Simulation summary

Within LDA, Pb4STe2Se (space group I4/mmm) (remark: doubtful: it includes the strain energy of another functional's geometry) is found to have an alloy formation enthalpy from the P4/mmm parent compounds Pb4STe3 and Pb4SSe3 of 11.62 meV per atom.